| Compound | Symmetry | Functional | Colour CIELAB (L*) | Colour CIELAB (a*) | Colour CIELAB (b*) | Colour CIELAB (C*) |
|---|---|---|---|---|---|---|
| TiNb5Ru10B4 | No. 83 | r²SCAN | 81 | -1 | 0.00 | 1 |
| Mg3Ag2Ga | P4/mmm | r²SCAN | 93 | 0.00 | 2 | 2 |
| Ca2PtSn3 | Fmmm | r²SCAN | 76 | -1 | 7 | 7 |
| Mg2PdSi2 | C2/m | r²SCAN | 73 | 1 | -6 | 7 |